With r2SCAN, we obtain for Pt(i) in Ta2AlC in P6_3/mmc a local magnetic moment on Pt of 0 Bohr magnetons, a defect relaxation volume of 14.8 Å^3, a minimum Pt-Al distance of 2.28 Å and a minimum Pt-Ta distance of 2.85 Å.